Simulation summary

GaCo<sub>3</sub>Ge<sub>2</sub> (P6/mmm, #191) | MS-B86bl (remark: doubtful: it includes the strain energy of another functional's geometry) | ΔE<sub>f</sub> -0.28 eV/atom
WLi<sub>2</sub>F<sub>6</sub> (P-31m, #162), ordered P-31m structure with 33% unlike-atom pairs | PET-MAD-S 1.6 (machine-learned potential) | Γ-point frequency of the computational cell's topmost phonon branch 559.7 cm^-1 | relative energy vs. the P-31m ordering with 67% heteroatomic pairs 526.4 meV/atom
FePtSe (P-3m1) | SOGGA | reflectivity R(λ = 589 nm) 50.58 % | refractive index n (λ = 589 nm) 3.146 | imaginary part of the refractive index at 589 nm 2.877 | refractive index n (λ = 193 nm) 1.544 | imaginary part of the refractive index at 193 nm 2.018
MnNi5Fe2 (I4/mmm), -3% biaxial strain in the (001) plane | PBEsol | volume 10.5 Å3/atom